| formula | case | theory | Wiberg bond order from Pd to the ligand's amine N | Wiberg bond order from Pd to the ligand's carboxyl O | Wiberg bond order from Pd to hydroxide | Wiberg bond order from Pd to water |
|---|---|---|---|---|---|---|
| aqueous [Pd(C2H4NO2)(OH)(H2O)] | square planar, singlet, ligand bound by 1 amine N and 1 carboxyl O; ligand, in any protonation state: glycinate | ωB97M-V/SMD//B3LYP-D4 with no outer waters | 0.44 | 0.31 | 0.48 | 0.23 |